| compound | symmetry | method | result |
|---|---|---|---|
| ordered Ta1.5Nb1.5Sn | #25 | r2SCAN | 5d-projected electron count per Ta site in the occupied bands 4.0; barycentre of the filled part of the Ta 5d band referenced to the Fermi energy -1.85 eV; 4d-projected electron count per Nb site in the occupied bands 4.3; barycentre of the filled part of the Nb 4d band referenced to the Fermi energy -1.83 eV; 5s-projected electron count per Sn site in the occupied bands 1.2; barycentre of the filled part of the Sn 5s band referenced to the Fermi energy -8.47 eV |
| La2PdPtZn4 | #38 | r2SCAN | 5d-projected electron count per Pt site in the occupied bands 9.1; barycentre of the filled part of the Pt 5d band referenced to the Fermi energy -3.53 eV; 3d-projected electron count per Zn site in the occupied bands 10; barycentre of the filled part of the Zn 3d band referenced to the Fermi energy -7.32 eV |
| LiSr2PtN2 | #47 | r2SCAN | 5d-projected electron count per Pt site in the occupied bands 8.6; barycentre of the filled part of the Pt 5d band referenced to the Fermi energy -3.97 eV; 2p-projected electron count per N site in the occupied bands 4.6; barycentre of the filled part of the N 2p band referenced to the Fermi energy -2.90 eV |
| C15H16FeO2 | P21 | r2SCAN+rVV10 | 2p-projected electron count per O site in the occupied bands 4.5; mean energy of the filled oxygen 2p states measured from the valence band edge -5.07 eV |
| BaPtGe2Si | I4mm | r2SCAN | 4p-projected electron count per Ge site in the occupied bands 2.9; barycentre of the filled part of the Ge 4p band referenced to the Fermi energy -3.39 eV; 3p-projected electron count per Si site in the occupied bands 2.9; barycentre of the filled part of the Si 3p band referenced to the Fermi energy -3.38 eV |
| antiperovskite Mn3SnN | #221 | r2SCAN | 2p-projected electron count per N site in the occupied bands 4.4; barycentre of the filled part of the N 2p band referenced to the Fermi energy -5.80 eV |
| Ta5WAs2 | #71 | r2SCAN | 5d-projected electron count per Ta site in the occupied bands 4.0; barycentre of the filled part of the Ta 5d band referenced to the Fermi energy -2.41 eV; 5d-projected electron count per W site in the occupied bands 4.9; barycentre of the filled part of the W 5d band referenced to the Fermi energy -2.25 eV; 4s-projected electron count per As site in the occupied bands 1.5; barycentre of the filled part of the As 4s band referenced to the Fermi energy -12.25 eV |
| Ba2Pd5In4 | #69 | r2SCAN | 5p-projected electron count per Ba site in the occupied bands 5.9; barycentre of the filled part of the Ba 5p band referenced to the Fermi energy -13.93 eV; 4d-projected electron count per Pd site in the occupied bands 9.4; barycentre of the filled part of the Pd 4d band referenced to the Fermi energy -2.94 eV; 5s-projected electron count per In site in the occupied bands 1.3; barycentre of the filled part of the In 5s band referenced to the Fermi energy -5.77 eV |
| GaAl2CrS6 | #15 | r2SCAN | 3p-projected electron count per S site in the occupied bands 4.7; mean energy of the filled sulfur 3p states measured from the valence band edge -2.86 eV |
| La3Al2Ge3 | #63 | r2SCAN | 4s-projected electron count per Ge site in the occupied bands 1.3; barycentre of the filled part of the Ge 4s band referenced to the Fermi energy -8.65 eV; 4p-projected electron count per Ge site in the occupied bands 2.9; barycentre of the filled part of the Ge 4p band referenced to the Fermi energy -2.68 eV |
| Y6GeAs3S2 | #12 | r2SCAN | 4d-projected electron count per Y site in the occupied bands 2.0; 4s-projected electron count per Ge site in the occupied bands 1.4; barycentre of the filled part of the Ge 4s band referenced to the Fermi energy -8.16 eV; 4p-projected electron count per Ge site in the occupied bands 3.2; barycentre of the filled part of the Ge 4p band referenced to the Fermi energy -1.65 eV; 4s-projected electron count per As site in the occupied bands 1.5 |
| C14H12BrNO4 | #5 | r2SCAN+rVV10 | 2p-projected electron count per C site in the occupied bands 2.7; mean energy of the filled carbon 2p states measured from the valence band edge -4.58 eV; 1s-projected electron count per H site in the occupied bands 0.6; mean energy of the filled hydrogen 1s states measured from the valence band edge -6.03 eV; 2p-projected electron count per O site in the occupied bands 4.7; mean energy of the filled oxygen 2p states measured from the valence band edge -3.21 eV |
| BaCuSn2 | #63 | r2SCAN | 5p-projected electron count per Ba site in the occupied bands 6.0; barycentre of the filled part of the Ba 5p band referenced to the Fermi energy -14.32 eV; 3d-projected electron count per Cu site in the occupied bands 9.7; barycentre of the filled part of the Cu 3d band referenced to the Fermi energy -3.57 eV; 5s-projected electron count per Sn site in the occupied bands 1.6; barycentre of the filled part of the Sn 5s band referenced to the Fermi energy -7.42 eV |
| Ba2Mn2OSe2F2 | #139 | r2SCAN | 5p-projected electron count per Ba site in the occupied bands 6.0; mean energy of the filled barium 5p states measured from the valence band edge -12.86 eV; 3d-projected electron count per Mn site in the occupied bands 5.3; mean energy of the filled manganese 3d states measured from the valence band edge -3.05 eV; 2p-projected electron count per O site in the occupied bands 5.2; mean energy of the filled oxygen 2p states measured from the valence band edge -4.21 eV |
| Mg2Ag8Zn | Imm2 | r2SCAN | 4d-projected electron count per Ag site in the occupied bands 9.9; barycentre of the filled part of the Ag 4d band referenced to the Fermi energy -4.99 eV; 3d-projected electron count per Zn site in the occupied bands 10; barycentre of the filled part of the Zn 3d band referenced to the Fermi energy -7.53 eV |
| Cs2Pt3S4 | Fmmm | r2SCAN+rVV10 | 5p-projected electron count per Cs site in the occupied bands 6.0; mean energy of the filled cesium 5p states measured from the valence band edge -8.77 eV; 5d-projected electron count per Pt site in the occupied bands 8.7; mean energy of the filled platinum 5d states measured from the valence band edge -2.69 eV; 3p-projected electron count per S site in the occupied bands 4.6; mean energy of the filled sulfur 3p states measured from the valence band edge -3.69 eV |